DFT results

Crystal, Symmetry, System, Theory, Remark, Result, observed
schafarzikite-type MnSb2O4, -, -, r2SCAN+U, -, density 5.22 g/cm³; energy above competing phases -34 meV/atom, "density = 5.31 g/cm³ (Pb3O4 type, X-ray density)"
Na3Pr2YO6, Fddd, -, r2SCAN+rVV10, -, volume 14.8 Å³/atom, -
TaMoTe3I, Pmna, -, HSE06, -, calculated band gap 1.04 eV, -
Br2 O2 Sn3, "P21/m, no. 11", -, r2SCAN+rVV10, -, volume 25.5 Å³/atom, -
Al1 Fe1 N1, "P4/nmm, no. 129", (001) face, r2SCAN, -, work function 3.35 eV, -
Au1 B1 Ta1 Ti1, "Cmcm, no. 63", -, PBEsol, -, volume 13.7 Å³/atom, -
Ni3CoTe8, R-3, (11-23) surface, r2SCAN, -, surface energy 0.38 J/m2, -
Li2Sr3Mg2Al2N6, Cm, -, r2SCAN, -, bulk modulus 103 GPa, -
La1 N10 Na1 Y6 Zr2, "P-6m2, no. 187", -, r2SCAN, -, density 5.85 g/cm³; cohesive energy 6.23 eV/atom, -
Cu4 S16 Sc10 Se4 Tl5, "P2/m, no. 10", (001) face, r2SCAN+rVV10, -, surface energy 0.24 J/m2, -
Ag2 Mn1 O6 W1, "P-31c, no. 163", -, HSE06+D3, -, calculated band gap 2.74 eV, -
In32 Nb1 Sn16 Te15, "P-4, no. 81", (210) face, r2SCAN+rVV10, perhaps lowered by a distortion, surface energy 0.49 J/m2, -